amorphous SiO2 film surface with an areal OH density of 4.1/nm², MoO2Cl2 adsorbed on a full inhibitor layer of pinacolborane (bound by HBpin + H* → BC6H12O2* + H2; 2.8 per nm²), less one molecule per cell,, surface cell area 1.45 nm², p = 10 Pa
functional: transition-state theory on HSE06-D3(BJ)//r2SCAN+rVV10
remark: not checked against measurements; one patch of a glass that a learned potential made; the slab has a lower form; with estimated vibrations
log10(equilibrium coverage) of the molecularly adsorbed species at 400 °C, as a fraction of sites and with reactions neglected: -7.6

bare TiN(100), bis(ethylcyclopentadienyl)ruthenium adsorbed on a full inhibitor layer of bis(dimethylamino)dimethylsilane (bound by SiMe2(NMe2)2 → SiC4H12N* + C2H6N*; 1.1 per nm²), less one molecule per cell,, 1.78 nm² cell, gas at 10 Pa
functional: transition-state theory on r2SCAN+rVV10
remark: not checked against measurements; with estimated vibrations
log10(equilibrium coverage) of the molecularly adsorbed species at 250 °C, as a fraction of sites and with reactions neglected: -4.3

NH2/NH-terminated amorphous Si3N4 (4.3 NH2/nm², 4.3 NH/nm²), H2 adsorbed on a full inhibitor layer of benzenethiol (bound by PhSH + NH2* → C6H5S* + NH3; 3.4 per nm²), surface cell area 1.16 nm², p = 10 Pa
functional: transition-state theory on optB88-vdW//r2SCAN+rVV10
remark: r2SCAN+rVV10 missed its lab check on layers' densities and losses; one patch of a glass that a learned potential made; the slab has a lower form
log10(equilibrium coverage) of the molecularly adsorbed species at 250 °C, as a fraction of sites and with reactions neglected: -7.4

bare tungsten(110), Mo(CO)6 adsorbed on a full inhibitor layer of CF3COOH (bound by CF3COOH → C2OF3* + O* + ½ H2; 3.4 per nm²), surface cell area 1.48 nm², p = 10 Pa
functional: transition-state theory on r2SCAN+rVV10
remark: not checked against measurements; with estimated vibrations
log10(equilibrium coverage) of the molecularly adsorbed species at 250 °C, as a fraction of sites and with reactions neglected: -10.1